DFT results

compound & symmetry & functional & result & experiment \\
\hline
Rb2MnBr3Cl & Ama2 & r2SCAN+U+rVV10 & hole mass (along c) 6.2 m_e; hole mass (along a) 8.0 m_e; hole mass (along b) 8.1 m_e & - \\
YPdTl & No. 189 & r2SCAN meta-GGA & field gradient Vzz (Y) 2.28 ×10²¹ V/m²; field gradient's asymmetry (Y) 0.19; field gradient Vzz (Tl) -18.9 ×10²¹ V/m²; field gradient's asymmetry (Tl) 0.33 & - \\
CaZnOSe & No. 62 & r2SCAN meta-GGA & mean electron effective mass 0.26 electron masses & - \\
TlCr₄VS₈ & No. 8 & r2SCAN meta-GGA & formation energy -1.04 eV per atom & - \\
BeTe & R-3m & r2SCAN+rVV10 & calculated least direct gap with spin-orbit coupling 2.80 eV & BeTe (zinc blende, F-43m): smallest direct gap 4.1 eV (300 K, optical reflection) \\
CoRhGe & No. 129 & r2SCAN meta-GGA & mean Bader basin volume (Co) 10.8 Å³; mean Bader basin volume (Rh) 16.2 Å³; mean Bader basin volume (Ge) 12.9 Å³ & - \\
Bi₂Se₂IBr & No. 156 & r2SCAN+rVV10 & quadrupole coupling size (Br) 43.1 MHz; highest NQR line (Br) 21.6 MHz & - \\
CuMgP₂O₇ & No. 5 & r2SCAN meta-GGA & distance to the next valence band of its spin 0.25 eV & - \\